Computed values

MgGa2SnN4 in #121 was studied in r2SCAN, where its ion-clamped dielectric constant (r²SCAN) equals 5.74.

C4N6 in Cmce was studied in r2SCAN, where its ion-clamped dielectric constant (r²SCAN) equals 2.58.

Within r2SCAN, MgZn4Te5 in P3m1 is found to have an ion-clamped dielectric constant (r²SCAN) of 7.07.

wurtzite-stannite Cu2ZnGeS4 was studied in r2SCAN, where its ion-clamped dielectric constant (r²SCAN) equals 7.71. Experimentally, Cu2ZnGeS4 (phase not stated) has an electronic permittivity of 6.3 (Sellmeier extrapolation to infinite wavelength, spectroscopic ellipsometry).

Within r2SCAN, BiVO4 in Pbcn is found to have an ion-clamped dielectric constant (r²SCAN) of 5.64.

Within r2SCAN, NaCuZrS3 in Pnma is found to have an ion-clamped dielectric constant (r²SCAN) of 6.83.

Within r2SCAN, CaZr(BO3)2 in #148 is found to have an ion-clamped dielectric constant (r²SCAN) of 3.29.

Within r2SCAN, CsHS3 in #4 is found to have an ion-clamped dielectric constant (r²SCAN) of 3.56.

wurtzite-stannite Cu2CdGeS4 was studied in r2SCAN, where its ion-clamped dielectric constant (r²SCAN) equals 7.82.

Na2ZnS2 in Ibam was studied in r2SCAN, where its ion-clamped dielectric constant (r²SCAN) equals 3.97.

Li3Nb3TeO12 in #1 was studied in r2SCAN, where its ion-clamped dielectric constant (r²SCAN) equals 4.89.

Tl2PbZrS4 in C2/c was studied in r2SCAN, where its ion-clamped dielectric constant (r²SCAN) equals 9.11.